Calculated properties

Nb3ZrCN3 (Pm) (+2.4% biaxial strain in the (001) plane, other dimensions held) was studied in CHGNet 0.3.0 (machine-learned potential), where its energy relative to the unstrained cell equals 19.95 meV/atom and its mean in-plane stress, positive in tension equals 11.27 GPa.

Within PET-OMAD-S (machine-learned potential), Zn7SSe6 (Imm2) (-1.2% uniaxial strain along [100]) is found to have an energy relative to the unstrained cell of 0.798 meV/atom and a uniaxial stress, positive in tension of -0.974 GPa.

CuAlCl4 (P-42c) (+1% uniaxial strain along [001]) was studied in GGA-PBEsol, where its energy relative to the unstrained cell equals 0.121 meV/atom and its uniaxial stress, positive in tension equals 0.140 GPa.

ZrTi5N6 (C2/m) (+1% uniaxial strain along [100]) was studied in PET-OMAD-S (machine-learned potential), where its energy relative to the unstrained cell equals 0.969 meV/atom and its uniaxial stress, positive in tension equals 3.194 GPa.